Crystal & Space group & Method & Remark & Mixing energy relative to Cd and Mg in the P63/mmc structure [meV atom⁻¹] \\
\hline
Mg2Cd & Cmcm, No. 63 & LAK & doubtful: it includes the strain energy of another functional's geometry & -47.44 \\